* conversion of one adsorbed N2H4 to 2 adsorbed NH2 species on the ruthenium (0001) surface precovered by NH at an areal density of 9.8 per nm², in-plane cell area 1.02 nm²: optB88-vdW//rev-vdW-DF2 (remark: the same calculation in rev-vdW-DF2 missed its lab check on clean surfaces' barriers; the barrier may be too high, as the path starts above the reactants' lowest state; the layer rearranges into a higher form than its reference, and a lower one may exist; any barrier to entering the layer is left out) energy of the transition state relative to the gas-phase reactant -0.23 eV
* elementary step Si3H8* → SiH3SiHSiH3* + H* over the silicon-terminated (021) facet of C49-phase TiSi2 (axis convention a < c < b): rev-vdW-DF2 (remark: this method missed its lab check; further bonds break past the saddle) energy of the transition state relative to the gas-phase reactant -1.01 eV